Q: What does PBE give for Ni2Co2GeSi3 (Pm)?
A: The D(E) averaged from about 0.4 eV below to about 0.4 eV above EF is 0.358 states/eV per atom.

Q: What does PBE give for the neutral germanium vacancy (V_Ge) (next to 1 Ge and 3 Sn) in SnGe3 (P3m1) (36 atoms per supercell)?
A: The D(E) averaged from about 0.4 eV below to about 0.4 eV above EF is 0.218 states/eV per atom.

Task: estimate the r²SCAN result for Co4AgCuNa2O8 (P-1).
Answer: density ρ 6.332 g/cm3, mean nearest-neighbour (NN) spacing 2.008 Å, lattice constant a 5.616 Å, lattice parameter b 5.737 Å, length of lattice vector c 5.753 Å and Ag–neighbour distance averaged over the 6 closest atoms 2.380 Å

Q: What does MACE-MPA-0 (machine-learned potential) give for the neutral cadmium vacancy (V_Cd) (site 5 of 5) in Zn2Cd5SSe6 (R3m) (42-atom simulation cell, with respect to the elemental phases)?
A: The defect formation energy is 2.42 eV.

Task: estimate the PBE result for the (10-10) surface plane of wurtzite LiCl (6.8 Å thick film).
Answer: ionization energy 7.56 eV

Task: estimate the HSE06@PBE result for the (110) surface plane of Li3PS2Se2 (Fmm2) (8.7 Å thick film) (remark: doubtful: the step to a band edge, which was taken from another method's bands, may not hold here).
Answer: ionization energy 6.59 eV

Task: estimate the PW91 result for NbSi3C4 (P3m1) (remark: doubtful: it includes the strain energy of another functional's geometry).
Answer: enthalpy of formation -0.07 eV atom⁻¹

Q: What does HSEsol give for nitrogen replacing oxygen (N_O) (site 3 of 6) in YLa3O6 (P3m1) (site fraction 1/18)?
A: The theoretical largest gap near EF is 2.486 eV, the theoretical energy of the lowest unoccupied state relative to the highest occupied state is 1.894 eV, the cell spin magnetic moment is 1 μ_B and the largest atomic spin magnetic moment is 0.558 μ_B.